Computed values

| crystal | system | functional | remark | result |
|---|---|---|---|---|
| reaction Pt(CH3)2(Cp)* → Pt(CH3)2* + (Cp)* on Si-terminated PtSi(011) (axes b < a < c) | - | harmonic transition-state theory on RPBE//rev-vdW-DF2 | the barrier may be far too high, as the path may not begin at the reactant's lowest pose | base-10 logarithm of the forward reaction rate constant in s⁻¹ at 200 °C 13.0; base-10 logarithm of the forward reaction rate constant in s⁻¹ at 300 °C 13.1; base-10 logarithm of the forward reaction rate constant in s⁻¹ at 400 °C 13.1 |
| reaction Ru(Me-amd)2(CO)* → Ru(Me-amd)(CO)* + Me-amd* on Ru(0001) | Me-amd: N,N'-dimethylacetamidinate | harmonic transition-state theory on r2SCAN+rVV10//rev-vdW-DF2 | the same calculation in rev-vdW-DF2 missed its lab check on barriers | base-10 logarithm of the forward reaction rate constant in s⁻¹ at 200 °C 9.0; base-10 logarithm of the forward reaction rate constant in s⁻¹ at 300 °C 10.1; base-10 logarithm of the forward reaction rate constant in s⁻¹ at 400 °C 10.8; log10 of the backward rate constant in site⁻¹ s⁻¹ at 300 °C and unit coverages 4.1 |